Computed values

r2SCAN-D4//ωB97X-D3(BJ) gives the gas-phase oxidative addition WCp2 + H2O → WHCp2(OH) (remark: the same calculation in ωB97M-V missed its lab check on activation energies; strong spin-orbit coupling is left out) an activation enthalpy ΔH‡ at 298 K for the triplet pathway from isolated reactants of 96.1 kJ/mol. transition-state theory with Eckart tunneling on PW6B95-D3(BJ)//ωB97X-D3(BJ) gives the gas-phase reaction WF6 + Si(OH)(OSiH3)3 → W(OSi(OSiH3)3)F5 + HF (second reactant: a molecular model of a lone silanol; surface modeled: silica) (remark: not checked against measurements) a log10 rate constant (cm3 molecule-1 s-1, 100 °C, high-P limit) of -22.9, a log10 rate constant (cm3 molecule-1 s-1, 200 °C, high-P limit) of -21.6, a log10 rate constant (cm3 molecule-1 s-1, 300 °C, high-P limit) of -20.7 and a log10 rate constant (cm3 molecule-1 s-1, 400 °C, high-P limit) of -20.0. rev-vdW-DF2 predicts that solid Cu(C5H2F7N2)2 (C5H2F7N2 has SMILES N=C(C(F)=C([NH-])C(F)(F)F)C(F)(F)F) (molecular crystal, space group P21/c, 2 formula units per primitive cell) (remark: this method missed its lab check on differences between like compounds; melting and decomposition are ignored; this method overstates metal-organics' vapor pressures, on average over tenfold; this functional's sublimation energies depend on the pseudopotentials) has a log₁₀(P_sat/Pa) at 25 °C of -2.2, a log₁₀(P_sat/Pa) at 50 °C of -0.6, a log₁₀(P_sat/Pa) at 100 °C of 2.0, a log₁₀(P_sat/Pa) at 150 °C of 3.9 and a temperature for a sublimation pressure of 1 Torr of 377 K. rev-vdW-DF2 gives SiF2 on NH-terminated TiN(111), with 1 ML NH in the next-layer N sites (coverage 1.08 per nm², intact) (remark: not checked against measurements; an idealized termination) an adsorption energy E_ads (negative = exothermic) of -2.28 eV.